First-principles data

Compound  Symmetry  Method  Remark  Energy of mixing from Cd2TeSe and Zn2TeSe in the P-4m2 structure [meV/atom]
ZnCdTeSe  Pmm2  HSE  doubtful: it includes the strain energy of another functional's geometry  11.65
ordered Zn₀.₂₅Cd₀.₇₅Te₀.₅Se₀.₅  Fmm2, orthorhombic  HSE  doubtful: it includes the strain energy of another functional's geometry  4.355